{"compound": "Tb2Ni2Sn", "space_group": "Immm, orthorhombic", "method": "r²SCAN", "volume [Å³ per atom]": 20}
{"compound": "NaBiCu2F8", "space_group": "I422, tetragonal", "method": "r²SCAN+U", "nearest neighbours (Cu–F) [Å]": 1.90, "nearest neighbours (Bi–F) [Å]": 2.35, "nearest neighbours (Na–F) [Å]": 2.40}
{"compound": "PrRuSi", "space_group": "P4/nmm, tetragonal", "method": "r²SCAN", "resistivity times mean free path along worst axis [×10⁻¹⁶ Ω m²]": 18.5}
{"compound": "K2Ag2SrCl6", "space_group": "C2/m, monoclinic", "method": "r²SCAN+rVV10", "volume [Å³ per atom]": 29}
{"compound": "BaMg2ZnGe", "space_group": "I4mm, tetragonal", "method": "r²SCAN", "remark": "metallic, and in good metals electrons carry most of the heat", "bulk over shear modulus": 1.33, "longitudinal sound speed [km/s]": 4.52, "transverse sound speed [km/s]": 2.77, "mean sound speed [km/s]": 3.06, "Debye temperature [K]": 311, "minimum lattice thermal conductivity [W/(m K)]": 0.65}
{"compound": "TlNiVBr6", "space_group": "C2, monoclinic", "method": "r²SCAN+U+rVV10", "electron effective mass [electron masses]": 16.00}
{"compound": "BaMg2IrGa", "space_group": "P4/mmm, tetragonal", "system": "Mössbauer signal from 193Ir nuclei", "method": "r²SCAN", "isomer shift against Ir metal (Ir) [mm/s]": 0.52}
{"compound": "HgMnGa4Se8", "space_group": "C2", "method": "r²SCAN+rVV10", "distance to the next valence band of its spin [eV]": 0.00}
{"compound": "Sr2Au3As", "space_group": "Fmmm, orthorhombic", "method": "r²SCAN", "permittivity at 633 nm (ε1)": -0.23, "permittivity at 633 nm (ε2)": 15}
{"compound": "BaYAuTe3", "space_group": "Cmcm", "method": "HSE", "calculated band gap [eV]": 1.2}
{"compound": "Ca2CuZn2P3", "space_group": "P63/mmc, hexagonal", "method": "r²SCAN", "quadrupole coupling size (Cu) [MHz]": 59.3, "highest NQR line (Cu) [MHz]": 29.7, "field gradient Vzz (Zn) [×10²¹ V/m²]": 1.67, "field gradient's asymmetry (Zn)": 0.00, "quadrupole coupling size (Zn) [MHz]": 4.94, "highest NQR line (Zn) [MHz]": 1.48}
{"compound": "La6SiSb2S3", "space_group": "C2/m, monoclinic", "method": "r²SCAN+rVV10", "permittivity at 633 nm (ε1)": 6.5, "permittivity at 633 nm (ε2)": 6.2}